First-principles data

Ni2CuB in C2/m by r2SCAN => electrons per atom (filled shells, Ni 3d) 8.8, band centre from the Fermi level (filled shells, Ni 3d) -2.35 eV, electrons per atom (filled shells, Cu 3d) 9.7, band centre from the Fermi level (filled shells, Cu 3d) -2.84 eV, electrons per atom (filled shells, B 2p) 2.8, band centre from the Fermi level (filled shells, B 2p) -5.51 eV
LiSmSn in P63mc by r2SCAN => electrons per atom (filled shells, Sm 5d) 2.1, band centre from the Fermi level (filled shells, Sm 5d) -1.68 eV, electrons per atom (filled shells, Sn 5s) 1.4, band centre from the Fermi level (filled shells, Sn 5s) -7.06 eV, electrons per atom (filled shells, Sn 5p) 3.5, band centre from the Fermi level (filled shells, Sn 5p) -1.62 eV
SrIn4 in I4/mmm by r2SCAN => electrons per atom (filled shells, In 5s) 1.1, band centre from the Fermi level (filled shells, In 5s) -5.90 eV, electrons per atom (filled shells, In 5p) 2.3, band centre from the Fermi level (filled shells, In 5p) -3.10 eV
K8OI3Br3 in R-3m by r²SCAN+rVV10 => electrons per atom (filled shells, K 3p) 6.0, band centre from the valence band top (filled shells, K 3p) -13.73 eV, electrons per atom (filled shells, O 2p) 5.4, band centre from the valence band top (filled shells, O 2p) -0.03 eV, electrons per atom (filled shells, I 5p) 5.7, band centre from the valence band top (filled shells, I 5p) -2.35 eV
Y10Al3Bi3 in P-62m by r2SCAN => electrons per atom (filled shells, Y 4d) 2.0, band centre from the Fermi level (filled shells, Y 4d) -1.54 eV, electrons per atom (filled shells, Al 3p) 2.6, band centre from the Fermi level (filled shells, Al 3p) -1.29 eV, electrons per atom (filled shells, Bi 6s) 1.6, band centre from the Fermi level (filled shells, Bi 6s) -11.48 eV
ClF in P21/c by r²SCAN+rVV10 => electrons per atom (filled shells, Cl 3p) 4.5, band centre from the valence band top (filled shells, Cl 3p) -2.36 eV, electrons per atom (filled shells, F 2p) 5.1, band centre from the valence band top (filled shells, F 2p) -3.98 eV
NaScSnBr6 in P-31c by r²SCAN+rVV10 => electrons per atom (filled shells, Sc 3d) 1.5, electrons per atom (filled shells, Sn 5s) 1.9, band centre from the valence band top (filled shells, Sn 5s) -5.14 eV, electrons per atom (filled shells, Sn 5p) 1.4, electrons per atom (filled shells, Br 4p) 5.5, band centre from the valence band top (filled shells, Br 4p) -2.33 eV
(NH4)2Mn(H2P2O7)2·2H2O in P-1 by r²SCAN+U+rVV10 => electrons per atom (filled shells, N 2p) 4.2, band centre from the valence band top (filled shells, N 2p) -8.44 eV, electrons per atom (filled shells, H 1s) 0.4, band centre from the valence band top (filled shells, H 1s) -8.63 eV, electrons per atom (filled shells, Mn 3d) 5.2, band centre from the valence band top (filled shells, Mn 3d) -1.86 eV
ScMgGaAl in Pmmm by r2SCAN => electrons per atom (filled shells, Sc 3d) 2.1, band centre from the Fermi level (filled shells, Sc 3d) -1.65 eV, electrons per atom (filled shells, Ga 4s) 1.3, band centre from the Fermi level (filled shells, Ga 4s) -6.45 eV, electrons per atom (filled shells, Ga 4p) 2.7, band centre from the Fermi level (filled shells, Ga 4p) -2.72 eV
Ca4Mn3TiO10 in P1 by r²SCAN+U => electrons per atom (filled shells, Mn 3d) 5.0, band centre from the Fermi level (filled shells, Mn 3d) -4.33 eV, electrons per atom (filled shells, Ti 3d) 2.1, band centre from the Fermi level (filled shells, Ti 3d) -5.30 eV, electrons per atom (filled shells, O 2p) 5.2, band centre from the Fermi level (filled shells, O 2p) -4.27 eV
MoNiIr2 in I4/mmm by r2SCAN => electrons per atom (filled shells, Mo 4d) 5.2, band centre from the Fermi level (filled shells, Mo 4d) -3.50 eV, electrons per atom (filled shells, Ni 3d) 8.8, band centre from the Fermi level (filled shells, Ni 3d) -1.95 eV, electrons per atom (filled shells, Ir 5d) 7.9, band centre from the Fermi level (filled shells, Ir 5d) -3.60 eV
CeFe3B2 in Cmmm by r2SCAN => electrons per atom (filled shells, B 2p) 2.6, band centre from the Fermi level (filled shells, B 2p) -3.56 eV
KAg3Te2 in C2/m by r²SCAN+rVV10 => electrons per atom (filled shells, K 3p) 6.0, band centre from the valence band top (filled shells, K 3p) -14.58 eV, electrons per atom (filled shells, Ag 4d) 9.9, band centre from the valence band top (filled shells, Ag 4d) -4.44 eV, electrons per atom (filled shells, Te 5s) 1.8, band centre from the valence band top (filled shells, Te 5s) -11.35 eV
Na2CaBiH in P4/mmm by r2SCAN => electrons per atom (filled shells, Bi 6s) 1.8, band centre from the valence band top (filled shells, Bi 6s) -10.02 eV, electrons per atom (filled shells, Bi 6p) 4.9, band centre from the valence band top (filled shells, Bi 6p) -1.46 eV, electrons per atom (filled shells, H 1s) 1.6, band centre from the valence band top (filled shells, H 1s) -4.21 eV
SrCu10In in Pmmm by r2SCAN => electrons per atom (filled shells, Cu 3d) 9.8, band centre from the Fermi level (filled shells, Cu 3d) -3.08 eV, electrons per atom (filled shells, In 5s) 1.4, band centre from the Fermi level (filled shells, In 5s) -5.55 eV, electrons per atom (filled shells, In 5p) 2.5, band centre from the Fermi level (filled shells, In 5p) -3.55 eV
hexagonal K2GeF6 in P63mc by r2SCAN => electrons per atom (filled shells, F 2p) 5.6, band centre from the valence band top (filled shells, F 2p) -1.30 eV
InGa3N4 in Cm by r2SCAN => electrons per atom (filled shells, Ga 4p) 0.9, band centre from the valence band top (filled shells, Ga 4p) -3.38 eV, electrons per atom (filled shells, N 2p) 4.2, band centre from the valence band top (filled shells, N 2p) -2.78 eV
Rb2CuVTe4 in Fddd by r²SCAN+rVV10 => electrons per atom (filled shells, Te 5s) 1.8, band centre from the valence band top (filled shells, Te 5s) -10.60 eV, electrons per atom (filled shells, Te 5p) 4.7, band centre from the valence band top (filled shells, Te 5p) -2.10 eV
Rb2FeCl4 in I4/mmm by r²SCAN+U+rVV10 => electrons per atom (filled shells, Rb 4p) 6.0, band centre from the valence band top (filled shells, Rb 4p) -9.64 eV, electrons per atom (filled shells, Fe 3d) 6.2, band centre from the valence band top (filled shells, Fe 3d) -3.52 eV, electrons per atom (filled shells, Cl 3p) 5.7, band centre from the valence band top (filled shells, Cl 3p) -2.29 eV
V12MnGe3 in Pmmm by r2SCAN => electrons per atom (filled shells, V 3d) 4.0, band centre from the Fermi level (filled shells, V 3d) -1.63 eV, electrons per atom (filled shells, Mn 3d) 5.8, band centre from the Fermi level (filled shells, Mn 3d) -2.29 eV, electrons per atom (filled shells, Ge 4s) 1.3, band centre from the Fermi level (filled shells, Ge 4s) -9.74 eV
Mg2Ga9Al in P4/mmm by r2SCAN => electrons per atom (filled shells, Ga 4s) 1.3, band centre from the Fermi level (filled shells, Ga 4s) -5.58 eV, electrons per atom (filled shells, Ga 4p) 2.1, band centre from the Fermi level (filled shells, Ga 4p) -4.14 eV, electrons per atom (filled shells, Al 3p) 1.8, band centre from the Fermi level (filled shells, Al 3p) -5.11 eV
LiIrB in Fddd by r2SCAN => electrons per atom (filled shells, Ir 5d) 7.9, band centre from the Fermi level (filled shells, Ir 5d) -3.90 eV, electrons per atom (filled shells, B 2p) 2.7, band centre from the Fermi level (filled shells, B 2p) -4.48 eV
V3S4 in P63/m by r2SCAN => electrons per atom (filled shells, V 3d) 3.8, band centre from the Fermi level (filled shells, V 3d) -2.22 eV, electrons per atom (filled shells, S 3p) 4.7, band centre from the Fermi level (filled shells, S 3p) -4.03 eV
Rb3Np2O5F2 in Cmmm by r²SCAN+U => electrons per atom (filled shells, O 2p) 4.7, band centre from the valence band top (filled shells, O 2p) -2.73 eV, electrons per atom (filled shells, F 2p) 5.7, band centre from the valence band top (filled shells, F 2p) -4.52 eV